Computed values

## (2×1)-reconstructed Si(100) carrying one H on every dimer atom, etch step (*Si)SiH3 + *Si-H → *Si-*Si + SiH4(g), where the two that stay were already bonded before the step (SiH4 leaving, with a neighbour's H; once the site has reacted with 2 H2), 1.18 nm² cell
HSE06-D3(BJ)//r2SCAN+rVV10 with a CCSD(T) cluster correction results
remark: r2SCAN+rVV10 missed its lab check on barriers; a lower path may exist
kinetic barrier: 2.17 eV
transition-state energy relative to the adsorbed products: 0.42 eV

## hydroxylated α-cristobalite SiO2(101) with 4.9 single silanols per nm², reaction O-Hf(NEtMe)3* + N2H4 → O-Hf(NEtMe)2(NHNH2)* + HNEtMe (co-reactant's ligand exchange; following O-H* + Hf(NEtMe)4 → O-Hf(NEtMe)3* + HNEtMe; the grafted Hf is bonded to one O and one OH of the surface), 1.63 nm² cell
RPBE//r2SCAN+rVV10 results
remark: r2SCAN+rVV10 missed its lab check on barriers; a barrierless path may exist; a higher saddle may lie on the way; a lower path may exist
energy barrier measured from the adsorbed state: 1.28 eV
relative energy of the transition state (zero = separated reactants): 1.02 eV

## amorphous HfO2 surface bearing 6.7 OH groups per nm², reaction C2H5O* + H2 → EtOH + H* at a full inhibitor layer of ethanol (bound by EtOH + OH* → C2H5O* + H2O; 5.9 per nm²), 1.19 nm² cell
rev-vdW-DF2//r2SCAN+rVV10 results
remark: r2SCAN+rVV10 missed its lab check on layers' densities and losses; one patch of a glass that a learned potential made; the reference surface relaxed to a lower form
reaction barrier from the adsorbed state: 1.18 eV
ΔE_TS (vs. separated reactants): 1.08 eV
final-state energy with products adsorbed, relative to reactants at infinite separation: 0.99 eV
overall reaction energy, separated reactants to separated products: 1.55 eV
E_des of the gaseous product: 0.56 eV

## 2×1-reconstructed Si0.5Ge0.5(100) surface, one F per dimer atom, etch step F2(g) → F (on a further Si) + F (on its neighbour Ge and a further Si), with the surface's Ge-Si parted (the first reaction of F2 near the Ge-Ge back bond of (*Ge)GeF3; once the site has reacted with 2 F2), 1.22 nm² cell
RPBE//r2SCAN+rVV10 results
remark: r2SCAN+rVV10 missed its lab check on barriers; another bond may react more easily; one random arrangement of the alloy; the saddle may be that of another motion
energy barrier from the adsorbed state: -0.04 eV
apparent activation barrier relative to the separated reactants: 0.28 eV
reverse activation energy: 5.16 eV
overall activation energy, taken as the largest climb from any state to a later one: 0.32 eV

## clean InP(001)-2×4 with mixed dimers, reaction AsH2C(CH3)3(g) → AsHC(CH3)3* + H* (dissociative adsorption; AsHC(CH3)3 goes to the In atom and H to the P atom) at the two atoms of one dimer (bare In and bare P), 2.77 nm² cell
rev-vdW-DF2//r2SCAN+rVV10 results
remark: r2SCAN+rVV10 missed its lab check on barriers
energy barrier measured from the adsorbed state: 0.96 eV
relative energy of the transition state (zero = separated reactants): 0.22 eV
reverse activation energy: 1.21 eV
overall reaction barrier, maximum energy rise from any state to a subsequent state: 0.96 eV

## β-Si3N4(0001) with 6.0 NH2 and 6.0 NH per nm², etch step (*N)2(*NH)Si(SH) + HF(g) → (*N)2(*NH)SiF + H2S(g) (HF replacing SH), 1.50 nm² cell
RPBE//r2SCAN+rVV10 results
remark: r2SCAN+rVV10 missed its lab check on barriers
activation energy E_a with respect to the adsorbed reactant state: 1.96 eV
transition state energy E_TS referenced to the free reactants: 1.73 eV
backward activation energy E_a,b (adsorbed products as reference): 2.83 eV

## amorphous Al2O3 surface bearing 7.2 OH groups per nm², reaction O-H* + Si3H8 → O-SiH(SiH3)2* + H2, 1.11 nm² cell
optB88-vdW//r2SCAN+rVV10 results
remark: r2SCAN+rVV10 missed its lab check on barriers; a higher saddle may lie on the way; includes a surface proton's move; one patch of a glass that a learned potential made; other bonds change too; the slab has a lower form
reaction barrier from the adsorbed state: 1.07 eV

## bare TiN(100), reaction HBpin → C6H12BO2* + H* (by C-H scission, on the surface's metal atoms; HBpin = pinacolborane), 1.16 nm² cell
RPBE//r2SCAN+rVV10 results
remark: r2SCAN+rVV10 missed its lab check on barriers
reaction barrier from the adsorbed state: 2.30 eV
ΔE_TS (vs. separated reactants): 2.48 eV